Simulation summary

At the DFT-PBEsol level, Ca3PtPd8 (R-3m) shows a lowest zone-center optical phonon frequency (negative if imaginary) of 63.33 cm⁻¹.

At the MACE-MPA-0 (machine-learned potential) level, Ca2Cr2O5 (P4/mmm) (remark: not the ground state) shows a lowest zone-center optical phonon frequency (negative if imaginary) of -98.03 cm⁻¹.

According to MACE-MPA-0 (machine-learned potential), Lu4AlSiNO8 (P21/c) has a lowest zone-center optical phonon frequency (negative if imaginary) of 53.84 cm⁻¹.

According to DFT-PBEsol, KCNSe (Pbcm) has a lowest zone-center optical phonon frequency (negative if imaginary) of 42.38 cm⁻¹, a mean electronic dielectric constant ε∞ of 3.207 and a n_avg (long-wavelength limit, mean over directions) of 1.791.

At the PET-OMat-S (machine-learned potential) level, V2AlC (R3m) shows a lowest zone-center optical phonon frequency (negative if imaginary) of 192.3 cm⁻¹.

According to PET-OMAD-S (machine-learned potential), Sc2InSe (R3m) has a lowest zone-center optical phonon frequency (negative if imaginary) of 82.08 cm⁻¹.

According to MACE-MPA-0 (machine-learned potential), SrGaAlSe4 (P4/nbm) has a lowest zone-center optical phonon frequency (negative if imaginary) of 49.96 cm⁻¹.

At the DFT-PBEsol level, La2AsTe (P63/mmc) shows a lowest zone-center optical phonon frequency (negative if imaginary) of 53.54 cm⁻¹.